{"compound": "Au-for-Ru substitution in amorphous Ru72B28", "system": "avg. over sites", "method": "PBEsol on r²SCAN geometries", "remark": "not checked against measurements; a learned potential made the glass; some hops end in hardly any well; sites were chosen for an easy hop of the host's atom", "barrier to hop into a neighbouring Ru vacancy [eV]": 0.55}
{"compound": "Sn on Ru's site in amorphous Ru50Zr50", "system": "mean over sites", "method": "r²SCAN", "remark": "not checked against measurements; a learned potential made the glass; sites were chosen for an easy hop of the host's atom", "barrier to hop into a neighbouring Ru vacancy [eV]": 0.94}